Within ωB97M-V/SMD//B3LYP-D4 with no outer waters, aqueous [Co(CHN4)(H2O)5]⁺ (octahedral, quartet, ligand bound by 1 ring N; ligand, in any protonation state: tetrazolate) is found to have a Wiberg index of the bond between cobalt and the ligand's endocyclic nitrogen of 0.23, a Co–Ow Wiberg bond index (min) of 0.15 and a largest Co–water Wiberg bond order of 0.16.
the gas-phase ligand exchange MoO2Cl2 + Al(N(CH3)2)3 → MoO2(N(CH3)2)Cl + Al(N(CH3)2)2Cl was studied in r2SCAN-D4//ωB97X-D3(BJ) (remark: not checked against measurements), where its ΔH of reaction at 298 K equals -72.9 kJ mol⁻¹.
Within DFT-r2SCAN, Ti segregant at the Ta-terminated Mo(110)/WC-type TaN(0001) coincidence interface (one impurity atom per 1.05 nm², near-coincidence match of 15:14 surface cells, in-plane rotation 0.4°, misfit accommodated by straining TaN 1.4% and -0.7%) (remark: not checked against measurements; an idealized interface, with no sites tried inside the TaN; the host has moments that may be an artifact) is found to have a surface segregation energy E_seg^surf relative to substitution in bulk Mo, solute on the Mo fracture surface (negative if bound) of -0.10 eV.
Within rev-vdW-DF2//r2SCAN+rVV10, the reaction O-H* + Hf(NMe2)4 → O-Hf(NMe2)3* + HNMe2 (Hf(NMe2)4 = tetrakis(dimethylamido)hafnium) at a full inhibitor layer of methanesulfonic acid (bound by MeSO3H + OH* → CH3SO3* + H2O; 3.4 per nm²) on a-SiO₂ with a surface OH coverage of 4.1 per nm² (simulation cell cross-section 1.45 nm²) (remark: not checked against measurements; from a constrained structure, not a true saddle; one patch of a glass that a learned potential made; the slab has a lower form) is found to have an ETS − E(separated reactants) of 1.10 eV and an energy barrier with respect to the adsorbed state of 1.83 eV.
the gas-phase dissociative electron attachment e⁻ + PCl2(OiPr) → PCl2⁻ + OiPr was studied in ωB97M-V//ωB97X-D3(BJ) (remark: not checked against measurements), where its minimum energy thermochemically required for the reaction at 0 K equals 2.24 eV.
Within PBEsol on HSE06 geometries, F on C's site next to a vacancy of C in 4H-SiC (P63mc) (4H polytype, charge +2, spin 1/2, on the quasi-cubic site of C and the quasi-cubic site of C, about C1 symmetry, nucleus: F with 2 Si at 1.88 to 1.90 Å, part of the defect, 3.73 Å from the atom with the most spin) (remark: rough, as it's sensitive to the k-mesh; in a test radical the isotropic part was over 25% off the all-electron value) is found to have a Fermi contact hyperfine constant for ¹⁹F of -25.8 MHz and a ¹⁹F axial hyperfine parameter (A∥ − a_iso)/2 of 1.87 MHz.
Within transition-state theory on r2SCAN+rVV10, RuO4 adsorbed on a full inhibitor layer of 1,3-dimethylimidazol-2-ylidene (bound by IMe → C5H7N2* + ½ H2; 3.4 per nm²), less one molecule per cell, on bare Cu(111) (1.48 nm² cell, gas at 10 Pa) (remark: not checked against measurements; the inhibitors move aside, over an unknown barrier; with estimated vibrations) is found to have a log10 of the equilibrium fractional coverage of the molecular (non-dissociated) precursor state at 250 °C, ignoring its reactions of 0.0.
Within rev-vdW-DF2 on r2SCAN+rVV10 geometries, the reaction Si-O + H2O → Si-OH + H-O of one molecule with one Si-O bond in organosilicate glass (SiCOH) with 25% of its bridges as Si-CH₂-Si (Si₃₂C₁₆O₄₈H₃₂ model) (scission of one 1.63 Å bond chosen for its low-lying transition state, with 3 O and 1 C around the attacked silicon and 2 Si subtending 138° at the leaving oxygen) (remark: barely checked against measurements; the glass is a bond-switching model; probably about 0.2 eV too low, to judge by coupled cluster on molecules; the highest of 2 saddles) is found to have a saddle-point energy (isolated molecule + pristine glass taken as zero) of 0.76 eV and an activation energy Ea from the lowest-energy pre-reaction state at the bond of 1.26 eV.
An O atom (bonded to 3 Hf at 2.02 to 2.16 Å; 2.7 Å from the defect's centre; 4.4 Å into the monoclinic HfO2(010) from the electrode's outer plane) at C on O's site (2.2 Å into the monoclinic HfO2(010) from the electrode's outer plane) in a stack of monoclinic HfO₂(010) sandwiched between TiN(001) electrodes with an excess of 3.7 O atoms/nm² was studied in r2SCAN ΔSCF (remark: atoms' shifts narrowly missed their lab check; one small model of the interface; the shift's zero is unsure by a few tenths of an eV), where its O 1s binding energy minus its mean over atoms 3 to 5.5 Å from the metal in monoclinic HfO₂(010) without the defect equals -0.63 eV.
An S atom (in CH3O2S; bonded to 2 O and C) of reacted MeSO3H (split into CH3O2S (on Ti) and OH (on Ti)) on clean (100) surface of TiN (coverage = 0.86/nm2) was studied in r2SCAN ΔSCF on r2SCAN+rVV10 geometries (remark: not checked against measurements; other products may be lower), where its core-level S 2p3/2 binding-energy shift (relative to S bonded to 3 O and C in gaseous MeSO3H, after adding the adsorbate-free surface's work function) equals -5.11 eV, its initial-state part of the S 2p3/2 shift (relative to S bonded to 3 O and C in gaseous MeSO3H, after adding the adsorbate-free surface's work function) equals -2.50 eV and its final-state (screening) part of the S 2p3/2 shift (relative to S bonded to 3 O and C in gaseous MeSO3H, after adding the adsorbate-free surface's work function) equals -2.61 eV.
Within ωB97X-D3(BJ), gaseous AlBr3(NHMe2)⁻ (doublet, anion of: tribromo(dimethylamine)aluminium) is found to have a highest Hirshfeld-partitioned spin population at a single Br center of 0.14 and a Hirshfeld spin population on the dimethylamine ligand of 0.03.
the gas-phase reaction Ge(OtBu)4 → Ge(OH)(OtBu)3 + Me2C=CH2 was studied in ωB97M-V//PBE0-D3(BJ) (remark: not checked against measurements), where its ΔH^‡(298 K), single step equals 229.6 kJ mol⁻¹, its one-step Gibbs energy of the transition state relative to the reactants at 298 K and 1 bar equals 223 kJ mol⁻¹, its one-step Gibbs energy of the transition state relative to the reactants at 500 K and 1 bar equals 218 kJ mol⁻¹ and its one-step Gibbs energy of the transition state relative to the reactants at 700 K and 1 bar equals 214 kJ mol⁻¹.
Within optB88-vdW//rev-vdW-DF2, the surface reaction RuO₄_ads → RuO₃_ads + O_ads on Ru(0001) with 11.8 × 10¹⁴ cm⁻² of preadsorbed Si (cell cross-section 1.02 nm^2) (remark: the same calculation in rev-vdW-DF2 missed its lab check on clean surfaces' barriers; the layer has a lower arrangement that the search missed; the barrier may be too high, as the path starts above the reactants' lowest state; the saddle has no imaginary mode on a rigid slab; the surface itself rearranges; the layer rearranges into a lower form than its reference; the clean surface's value is doubtful) is found to have a ΔΔE_TS (covered − clean, each vs. gas phase) of -3.76 eV.
the gas-phase reaction InMe2Br → InMe2 + Br was studied in a collision-limit estimate on ωB97M(2)//PBE0-D3(BJ) (remark: not checked against measurements), where its log₁₀ of the upper-bound high-pressure-limit rate coefficient in s⁻¹ at 200 °C equals -24.3, its log₁₀ of the upper-bound high-pressure-limit rate coefficient in s⁻¹ at 300 °C equals -17.1 and its log₁₀ of the upper-bound high-pressure-limit rate coefficient in s⁻¹ at 400 °C equals -12.0.
Within transition-state theory on RPBE//r2SCAN+rVV10, the reaction Cl* + H* → HCl(g) (recombinative desorption) at the two atoms of one dimer (Ge-Cl and Ge-H) on otherwise H-covered Si0.75Ge0.25(001)-2×1, strained to the lattice of Si (−1.0%) (2.36 nm² cell) (remark: r2SCAN+rVV10 missed its lab check on barriers; one random arrangement of the alloy; the products lie above the transition state) is found to have a log k (base 10, s⁻¹), 400 °C of 1.6, a log k (base 10, s⁻¹), 600 °C of 4.3, a log k (base 10, s⁻¹), 800 °C of 6.0 and a log k (base 10, s⁻¹), 1000 °C of 7.1.
Within PBEsol on HSE06 geometries, La(Al) in α-aluminum oxide (charge +1, spin 1/2, about C1 symmetry, nucleus: O with 3 Al at 1.86 to 1.95 Å, 1 O at 2.08 Å and 1 La at 2.22 Å, 2.08 Å from the atom with the most spin) is found to have a ¹⁷O Fermi contact term of -47.6 MHz, an anisotropic part b of the ¹⁷O hyperfine interaction (A∥ = a_iso + 2b) of -53.3 MHz, a ¹⁷O NQCC of -3.99 MHz and a site spin magnetisation (Voronoi-cell integration) of 0.319 electrons.
Si-N hydrolysis in Si(NH₂)₂F-NHSiH₃ (SiN cluster model, aqueous, ethylenediamine-assisted) (3 additional explicit water molecules, 1 M etchant, associative pathway, not the lowest path found) was studied in LC-ωPBE-D3(BJ)/SMD//B3LYP-D4 (remark: this method missed its lab check; ωB97M-V's Si-N barriers are far below those from measured etch rates), where its ΔG‡(25 °C, largest rise from reactants or any earlier minimum) equals 63.9 kJ mol⁻¹.
the gas-phase reaction Sc(OH)3 → Sc(OH)2 + OH was studied in a collision-limit estimate on r2SCAN-D4//PBE0-D3(BJ) (remark: not checked against measurements), where its log₁₀ of the upper-bound high-pressure-limit rate coefficient in s⁻¹ at 200 °C equals -39.7, its log₁₀ of the upper-bound high-pressure-limit rate coefficient in s⁻¹ at 300 °C equals -29.8 and its log₁₀ of the upper-bound high-pressure-limit rate coefficient in s⁻¹ at 400 °C equals -22.8.
Within HSE06 on r2SCAN geometries, an O atom (bonded to 3 In at 2.08 to 2.22 Å) in amorphous In₂O₃ (a-In₂O₃) (melt-quench model no. 4, without defects) (remark: such values missed their lab check; a learned potential made the glass) is found to have a ¹⁷O quadrupolar coupling constant C_Q of 4.39 MHz.
Within r2SCAN+rVV10, the band of the antisymmetric Si-C stretch of CH3 bonded to Si (mixed with the rock of CH3 bonded to Si; one mode per cell) at the reacting site after the step O-H* + SiMe3(NMe2) → O-SiMe3* + HNMe2 on hydroxylated (0001) surface of wurtzite ZnO with 5.6 bridging OH groups per nm² (supercell cross-section 1.1 nm²) (remark: the slab has an unscreened polarization field; the product may have lower forms) is found to have an average interatomic distance in the bonds that stretch of 1.878 Å, a bond-parallel Cartesian force constant k∥ between the two bonded atoms of 14.0 eV/Å² and a fraction of the band's vibrational character from the assigned motion of 52 %.
Within harmonic transition-state theory on optB88-vdW//rev-vdW-DF2, the reaction HCOOH* → HCO* + OH* on Mo(110) precovered with 5.3 Br per nm² (1.12 nm² cell) (remark: the same calculation in rev-vdW-DF2 missed its lab check on clean surfaces' barriers; the layer rearranges into a higher form than its reference, and a lower one may exist; any barrier to entering the layer is left out) is found to have a log10(reaction probability per collision from the gas) at 300 °C, site blocking by the layer ignored of 0.0.
Within DFT-r2SCAN, a Zn atom (neighbours O at 1.99, 2.02 and 2.04 Å; H at 1.71 Å; nearest metal Zn at 2.90 Å; 1.71 Å from the defect) at an O vacancy holding one H (charge 0; as H on metal; the missing O was bonded to 2 Ga and 2 Zn; nearest metals Ga at 1.9 Å, Zn at 2.1 Å, Ga at 2.1 Å, Zn at 3.2 Å and Ga at 3.2 Å) in amorphous Ga-Zn-O with Ga:Zn = 2:1 (remark: not checked against measurements; a learned potential made the glass; the isotropic part lacks core polarization; this form is never the stable one in HSE06) is found to have a contact hyperfine coupling to the Zn-67 nucleus of 47.4 MHz, a smallest-magnitude principal component of the zinc-67 hyperfine interaction of 44.3 MHz, a principal ⁶⁷Zn hyperfine coupling constant of intermediate magnitude of 45.4 MHz and a largest-magnitude principal value of the ⁶⁷Zn hyperfine tensor of 52.5 MHz.
Within r2SCAN-D4//ωB97X-D3(BJ), the gas-phase reaction HfCpCl3 + Si(OOH)(OSiH3)3 → Hf(OOSi(OSiH3)3)Cl3 + CpH (second reactant: a molecular model of a hydroperoxide; surface modeled: silica) (remark: not checked against measurements; another of the model's groups binds in the highest saddle, which may lie too low; part of the path wasn't followed, so the barrier may be higher) is found to have an enthalpy of activation at 298 K (singlet pathway, from separated reactants) of 23.2 kJ mol⁻¹.
Within rev-vdW-DF2 on r2SCAN+rVV10 geometries, the reaction Si-CH3 + HBr → Si-Br + CH4 of one molecule with one Si-CH3 bond in amorphous carbon-doped silicon oxide (SiCOH) with a methyl/Si molar ratio of two thirds (represented by Si₂₇C₁₈O₄₅H₅₄) (mean value for 3 representative bonds) (remark: barely checked against measurements; the glass is a bond-switching model; probably about 0.2 eV too low, to judge by coupled cluster on molecules; at some sites a higher saddle may lie on the way) is found to have a saddle-point energy (isolated molecule + pristine glass taken as zero) of 1.50 eV and an activation energy Ea from the lowest-energy pre-reaction state at the bond of 1.86 eV.